Within HSE06, tetragonal ordered BaCa4Zn0.5Cd0.5 (I4/mmm) is found to have a calculated bandgap energy of 0.00 eV.
tetragonal TlLiS (P4/nmm) was studied in HSE06, where its calculated bandgap energy equals 1.51 eV.